rev-vdW-DF2 predicts that the CH2CHC adsorbate on the N/Ti-terminated TiN(100) facet has a shortest bond from adsorbate C to surface N of 1.42 Å, a shortest bond from adsorbate C to surface Ti of 2.11 Å, a longest C-C bond length within the adsorbate of 1.49 Å and a longest C-H bond length within the adsorbate of 1.11 Å. DFT-HSE06 predicts that the aluminum vacancy in α-aluminum oxide (R-3c, no. 167) (charge +3, spin 2, about C1 symmetry, nucleus: O with 4 Al at 1.86 to 1.97 Å, 2.33 Å from the atom with the most spin) (remark: a lower, rearranged state exists; the state is in doubt; the ground state is unsure) has an isotropic ¹⁷O hyperfine coupling a of -5.57 MHz, an axial ¹⁷O hyperfine coupling b (A∥ = a + 2b) of -4.68 MHz, a quadrupole coupling eQVzz/h of ¹⁷O of 2.87 MHz, a field-gradient asymmetry η of 0.58, a net spin on the atom (in its Voronoi cell) of 0.105 electrons and a net s spin on the atom (in its PAW sphere) of 0.004 electrons. HISS predicts that manganese at a substitutional site in alpha-germanium (total spin moment of 4 μB in the -1 charge state and 5 μB in the -2 charge state) (remark: such values missed their lab check) has a relaxation energy (charge -1, from the geometry of charge -2) of 0.07 eV, a Huang Rhys factor (charge -1, from the geometry of charge -2) of 5.2, an effective phonon energy (charge -1, along the -1/-2 configuration coordinate) of 13 meV, a relaxation energy (charge -2, from the geometry of charge -1) of 0.09 eV, a Huang Rhys factor (charge -2, from the geometry of charge -1) of 6.1 and an effective phonon energy (charge -2, along the -1/-2 configuration coordinate) of 14 meV. B3LYP-D4/C-PCM with no outer waters predicts that the aqueous [Ga(H2PO4)2(H2O)4]⁺ ion (octahedral, singlet, ligand bound by 2 phosphoryl O, protonated at phosphoryl O ×4; ligand, in any protonation state: phosphate) has a O-H bond length of the most positive H of 0.974 Å, a zero-point energy of 474.0 kJ/mol and a coordination number of Ga of 6. DFT-PBEsol gives Cu at the (10-13)[1-210] symmetric tilt grain boundary of hcp Ru (1 solute atom per 0.67 nm²) (remark: only its sign in r2SCAN was checked against measurements) a Rice-Wang change in the work of separation per solute atom (negative if embrittling) (solute left where the cleavage finds it) of -0.67 eV. transition-state theory on HSE06-D3(BJ)//r2SCAN+rVV10 gives the reaction O-H* + MoO2Cl2 → O-MoO2Cl* + HCl at a full inhibitor layer of ethanol (bound by EtOH + OH* → C2H5O* + H2O; 3.4 per nm²) on amorphous WO3 with 4.1 × 10¹⁴ OH/cm² (model of W native oxide) (A = 1.46 nm², P = 10 Pa) (remark: not checked against measurements; one patch of a glass that a learned potential made; with estimated vibrations) a log10 of the net rate per site in s⁻¹, ignoring competing reactions (250 °C) of -4.4, a log10 of the net rate per site in s⁻¹, ignoring competing reactions (400 °C) of -3.4 and a log10 of the net rate per site in s⁻¹, ignoring competing reactions (550 °C) of -2.8. r2SCAN+rVV10 on rescaled PBEsol geometries gives the (7 5 -1) surface of Cu (Fm-3m) (unreconstructed, vicinal to (110)) (remark: not checked against measurements) a work function of 4.43 eV. DLPNO-CCSD(T)/CBS//B3LYP-D4 plus ωB97M-V/SMD solvation gives aqueous-phase Si–C bond cleavage by H2O in a SiF3-CH3 cluster model of low-k organosilicate glass (associative mechanism, in pure water, 3 extra water molecules treated explicitly) (remark: this method missed its lab check) a Gibbs energy barrier at 25 °C (largest rise from the reactants or any minimum reached first) of 166.3 kJ/mol and a log10 of the Eyring rate per bond in s⁻¹ (25 °C, in pure water) of -16.3. DFT-r2SCAN predicts that one additional F atom incorporated in an amorphous TiSi matrix (in one cell, at the highest saddle of the easiest endless path, with nearby atoms Ti 2.10, Ti 2.12, Ti 2.19, Si 2.28 Å away, without zero-point energy) (remark: not checked against measurements; for H in metallic glasses such barriers are mostly above the measured ones; a learned potential made the glass) has an activation energy of permeation (per atom, from F2 gas) of -1.21 eV. rev-vdW-DF2 predicts that the reaction CHCHCHCHC* + O* → CHCCHCHC* + OH* on the W(110) surface (remark: not checked against measurements) has a reaction energy (each species adsorbed separately) of 0.44 eV. DFT-PBEsol gives Y-substituted Ga0.75Sc0.25N in the layered hexagonal phase, kept flat, with Y at 12.5% cation-site occupancy (stress-free, Ga30Sc12Y6N48 SQS supercell, one configuration) (remark: not checked against measurements) a lattice constant a of 3.501 Å and a lattice constant c of 4.616 Å. r2SCAN+rVV10//rev-vdW-DF2 predicts that Mo(N(CH3)2)4 adsorbed on Mo(110) precovered with 9.1 O per nm² (slab area 1.75 × 10⁻¹⁴ cm² per cell) (remark: the same calculation in rev-vdW-DF2 missed its lab check on clean surfaces; an adsorbed state may be short-lived) has a change in adsorption energy from the clean surface (positive if weaker) of 0.57 eV.